ordered In0.875Al0.125As [#119], Sn substitutional on In (Sn_In) (site 2 of 2), substitution level 1/14 by r2SCAN → lattice constant a 8.600 Å, lattice constant c 12.11 Å, mean distance from the doped site to its 4 nearest neighbours 2.650 Å, change in volume per atom 1.018 %
La4Zn4Si3Ge [C2] by MACE-MPA-0 (machine-learned potential) → transverse speed of sound in a polycrystal 2.888 km/s, elastic Debye temperature 335.7 K
CuAuZr [#107] by r2SCAN → volume 17.1 Å³ per atom
ordered Mg0.4Zn0.6S0.2Se0.8 [#160], Cd substitutional on Mg (Cd_Mg) (site 2 of 2), substitution level 1/8 by HSEsol → calculated widest gap near the Fermi level 2.495 eV, calculated gap between filled and empty levels 2.495 eV
(1 0 0)-oriented ordered Hg0.8Zn0.2Se0.8Te0.2 surface [#44], 8.6 Å thick layer by PET-OMAD-S (machine-learned potential) → surface energy 0.18 J/m²
SbTeBr [C2/m], neutral Te vacancy, 36-atom cell, from the pure elements by mBEEF (remark: doubtful: it includes the strain energy of another functional's geometry) → defect formation energy 1.00 eV
(1 1 0)-oriented Ni2ZrMg surface [#225], 6.6 Å thick layer by r2SCAN → density of states within about 0.2 eV of the Fermi level 0.679 states/eV per atom
Rh6ZrGe4 [#187] by MACE-MPA-0 (machine-learned potential) → elastic constant C44 88.34 GPa, Poisson's ratio (Hill average) 0.337